Calculated properties

formula & system & theory & remark & reaction barrier referenced to the separately adsorbed reactants [eV] \\
\hline
reaction Ru(chd)* + O* → Ru(cyclo[CH2CHCHCHCHCH])* + OH* on Ru(10-15) & chd: 1,3-cyclohexadiene & optB88-vdW//rev-vdW-DF2 & the same calculation in rev-vdW-DF2 missed its lab check; the barrier may be far too high, as the path may not begin at the reactant's lowest pose & 1.39 \\
reaction of adsorbed MoF$_{6}$ with adsorbed AlH$_{2}$ to form adsorbed MoF$_{5}$ and AlH$_{2}$F on Mo(110) & - & optB88-vdW//rev-vdW-DF2 & the same calculation in rev-vdW-DF2 missed its lab check; an adsorbed state has a lower form, perhaps behind a barrier; a lower path, on which other bonds change too, may exist; only an estimate, as no saddle converged & 0.19 \\